Calculated properties

At the DFT-r2SCAN level, Ti on In's site in InAl3As4 in P-43m (an ordered alloy) (remark: the spin is unsure) shows a number of unpaired electrons in the +1 charge state of 0.0, a number of unpaired electrons in the 0 charge state of 1, a number of unpaired electrons in the -1 charge state of 2, a Ti local moment for q = 0 (PAW sphere) of 0.90 Bohr magnetons and a Ti local moment for q = -1 (PAW sphere) of 1.51 Bohr magnetons.
At the rev-vdW-DF2 level, the band of the O-H stretch of OH bonded to Hf (the 2nd highest in wavenumber of 3 such; one mode per cell) at the reacting site before the step Hf-O-H* + AlMe3 → Hf-O-AlMe2* + CH4 (earlier: HfCl4 binds at O-H and loses Cl as HCl, then H2O replaces the grafted group's Cl with OH, releasing HCl (three times)) on α-cristobalite SiO2(101) surface with 4.9 single silanol groups per nm² (supercell cross-section 1.6 nm²) (remark: such values missed their lab check in r2SCAN+rVV10) shows a harmonic frequency ω of 3728 cm⁻¹.
According to r2SCAN ΔSCF on r2SCAN+rVV10 geometries, an N atom (bonded to N) of intact adsorbed N2O on bare m-ZrO2(-111) surface (areal coverage of 0.75 per square nanometer) (remark: its lab check passed, but had no case like this; less sure, as electrons probably drifted into a level that the hole pulls down) has a N 1s BE (vs. E_vac of the adsorbate-free surface, one-point calibration to experiment) of 407.30 eV.
According to DFT-HSE06, Al_Zr defect near the interface between amorphous ZrO2 and the amorphous Al2O3 beneath it (2.7 Å from interface 1 in a-ZrO2, coordinated by 8 O) (remark: one site in one model; this method missed its lab check) has a Fermi contact coupling of 17O at the atom carrying the most spin, charge state 0 of -50.5 MHz.
According to LAK on r2SCAN geometries, a Zn atom (bonded to 5 O; 3.46 Å from the defect) at interstitial H (charge -1; as H on metal; nearest metals Zn at 1.7 Å, Zn at 1.7 Å, Zn at 1.7 Å, Zn at 3.3 Å and Zn at 3.4 Å) in amorphous InZnO_x (In/Zn = 1/5) (remark: such values missed their lab check; a learned potential made the glass; usually not the lowest form at this charge) has a ⁶⁷Zn NMR quadrupolar coupling parameter C_Q of -13.4 MHz.
At the rev-vdW-DF2 level, Ru(acac)3* → Ru(CH3C(O)CHC(CH2)O)(acac)2* + H* on CH3-modified Ru(10-15) (CH3 coverage 4.1 nm⁻²) (1.69 nm² cell, acac: acetylacetonate) shows a breaking C-H bond distance at the TS of 1.46 Å, a rigid-slab imaginary frequency at the first-order saddle point, given as a positive number of 789 cm⁻¹, a q_ads(TS), net Bader charge of -1.54 e and a ZPVE correction to the forward barrier height of -0.17 eV.
At the DD-PBE0 on HSE06 geometries level, F on O's site next to a vacancy of O in hexagonal La2O3 in P-3m1 (charge -3, spin 1, on the O site with 6 La at a mean 2.73 Å and the O site with 4 La at a mean 2.39 Å, about C1 symmetry, nucleus: La with 5 O at 2.35 to 3.01 Å and 1 F at 2.91 Å, with the most spin) (remark: hardly checked against measurements for such a metal; the ground state is unsure; the orbital term is left out, and may be large; the isotropic part lacks core polarization) shows an isotropic part of the ¹³⁹La hyperfine tensor of 56.8 MHz and an axial component T of the ¹³⁹La A-tensor (A∥ = a_iso + 2T) of -3.90 MHz.
At the DFT-PBEsol level, Mo transport along the coincidence interface of Ru(0001) with TiN(111), N-terminated (surface cell ratio 16:13, misorientation 13.9°, ε1 = 0.3% and ε2 = 0.3% in TiN) (remark: the same calculation in r2SCAN missed its lab check; an idealized interface) shows a Q ∥ [2-1-10] (incl. any defect formation) of 4.00 eV, a Q ∥ [01-10] (incl. any defect formation) of 4.00 eV, an activation energy difference relative to bulk diffusion, along the easiest direction of -1.55 eV and a segregation-corrected activation energy difference, Qgb + E_seg − Q_bulk (easiest direction) of -2.72 eV.
At the DFT-r2SCAN level, a pair of nitrogen and oxygen interstitials in RuAl (ruthenium monoaluminide) in Pm-3m, No. 221 (CsCl type structure, 108-site supercell, 2.42 Å apart, sharing 1 host neighbour, N beside 2 Al and 4 Ru, O beside 2 Al and 2 Ru) (remark: not checked against measurements; the interaction reaches far, so further shells and periodic images may matter) shows a binding energy of the complex (positive if association is favoured) of -0.439 eV.
At the HISS level, an O vacancy with added N near the interface of amorphous SiO2 on amorphous InGaZnO4 (3.1 Å into the amorphous InGaZnO4 from interface 2) (remark: one site in one model; a metastable level in HSE06; the same calculation in HSE06 missed its lab check) shows a (+2/+1) charge transition level above the VBM of amorphous InGaZnO4 of 1.89 eV, a (+1/0) charge transition level above the VBM of amorphous InGaZnO4 of 2.12 eV and a (0/-1) charge transition level above the VBM of amorphous InGaZnO4 of 2.52 eV.
At the level of a mean-field microkinetic model on r2SCAN+rVV10//rev-vdW-DF2 (worse than guessing on published processes), thermal ALD of CoSi2 on Si-terminated CoSi2(111) from CoCp(CO)2, then SiH3Cl (doses: 10 Pa for 2 s then 100 Pa for 10 s, with 5 s purges) (remark: this model missed its lab check; growth from the precursor alone may be false; the model has no sink for the precursor's carbon, so any that stays limits growth; some by-products' volatility is assumed; no growth of CoSi2, with solid C favoured; that may be false, as this functional puts deposition too far uphill) shows a net per-cycle Co growth at 400 °C of 0.028 atoms/nm² and a net per-cycle Si growth at 400 °C of 0.056 atoms/nm².
At the DD-PBE0 on HSE06 geometries level, the titanium-beryllium pair (TiAl–BeAl) in wurtzite aluminium nitride in P6_3mc, No. 186 (charge -1, spin 1/2, about Cs symmetry, nucleus: Al with 4 N at 1.88 to 1.90 Å, 2.94 Å from the atom with the most spin, mean of 2 alike) shows a ∫(ρ↑ − ρ↓) dV over the atom's Voronoi cell of 0.005 electrons.